With GGA-PBE, we obtain for In3SbP2 in I-4m2 (remark: doubtful: the cell and its end members may not have kept one structure) a formation energy referenced to the F4̄3m phases of InSb and InP of 44.14 meV atom⁻¹. Calculations on In₂SbP in P4̄m2, #115 with GGA-PBEsol yield a formation energy referenced to the F4̄3m phases of InSb and InP of 48.16 meV atom⁻¹.